MACE-MPA-0+D3(BJ) (machine-learned potential) predicts that orthorhombic inverse perovskite Sr$_3$SiO (+0.75% [100]/[010] shear strain) has an elastic strain energy of 0.160 meV per atom and a shearing stress of 0.277 GPa.
DFT-PBEsol gives RuFe2ZnC (P4/mmm) (+1.2% uniaxial strain along [001]) an elastic strain energy of 2.303 meV per atom and a uniaxial tensile stress (negative in compression) of 5.522 GPa.
DFT-r2SCAN predicts that Ag$_2$In$_2$GaSn$_3$ (#21) (+2% equibiaxial strain in (100)) (remark: doubtful: the k-mesh, or the interpolation on it, may be too coarse) has an elastic strain energy of 2.993 meV per atom and a direction-averaged in-plane stress σ$_{ip}$ (positive for tension) of 1.194 GPa.
DFT-r2SCAN gives Mg$_2$YSbO$_6$ (#146) (+1.2% [0001]/[1$\bar{1}$00] shear strain) an elastic strain energy of 0.472 meV per atom and a shearing stress of 1.057 GPa.
DFT-PBEsol gives strontium peroxide (#139) (-1% axial strain in the [100] direction) an elastic strain energy of 0.622 meV per atom and a uniaxial tensile stress (negative in compression) of -1.464 GPa.
DFT-PBEsol gives Ca$_3$Ga$_3$Si$_2$SbO$_{14}$ (#150) (+3% equibiaxial strain in (0001)) an elastic strain energy of 10.71 meV per atom and a direction-averaged in-plane stress σ$_{ip}$ (positive for tension) of 4.681 GPa.
PET-OMat-S (machine-learned potential) gives Hg3Zn2S5 (I-4m2) (+1% uniaxial strain along [001], other dimensions held) an elastic strain energy of 0.558 meV per atom and a uniaxial tensile stress (negative in compression) of 0.743 GPa.
PET-OMat-S (machine-learned potential) predicts that tiemannite (mercuric selenide) (+3% [001]/[110] shear strain) has an elastic strain energy of 1.822 meV per atom and a shearing stress of 0.646 GPa.
PET-MAD-S 1.6 (machine-learned potential) predicts that Sc$_6$Bi$_2$SbTe$_3$ (#12) (-1.5% equibiaxial strain in (001)) has an elastic strain energy of 3.358 meV per atom and a direction-averaged in-plane stress σ$_{ip}$ (positive for tension) of -1.382 GPa.
PET-OMat-S+D3(BJ) (machine-learned potential) gives CuHg$_2$InS$_4$ (#8) ((100) in-plane biaxial strain of -3.6%, no out-of-plane cell relaxation) an elastic strain energy of 25.93 meV per atom and a direction-averaged in-plane stress σ$_{ip}$ (positive for tension) of -5.232 GPa.
PET-OMAD-S (machine-learned potential) predicts that Sn5SSe3Te (I4mm) (+2% uniaxial strain along [001], other dimensions held) has an elastic strain energy of 2.492 meV per atom and a uniaxial tensile stress (negative in compression) of 1.384 GPa.
SevenNet-0 (machine-learned potential) predicts that NaNCO (R3m) (+1.2% biaxial strain in the (0001) plane) has an elastic strain energy of 0.557 meV per atom and a direction-averaged in-plane stress σ$_{ip}$ (positive for tension) of 0.488 GPa.
DFT (LDA) predicts that SrCaPb (#62) (+2.4% [010]/[001] shear strain) has an elastic strain energy of 1.518 meV per atom and a shearing stress of 0.611 GPa.
PET-OMat-S (machine-learned potential) gives SrLaCu$_2$Ge$_{12}$ (#139) (+1% equibiaxial strain in (100)) an elastic strain energy of 0.398 meV per atom and a direction-averaged in-plane stress σ$_{ip}$ (positive for tension) of 0.324 GPa.
r2SCAN+SOC predicts that La$_2$Au$_4$Zn$_2$AlGa (#21) (+3.6% [100]/[010] shear strain) has an elastic strain energy of 2.972 meV per atom and a shearing stress of 1.258 GPa.
DFT-r2SCAN predicts that W$_4$Mo$_3$ (#139) (-1% axial strain in the [110] direction) has an elastic strain energy of 1.876 meV per atom and a uniaxial tensile stress (negative in compression) of -3.720 GPa.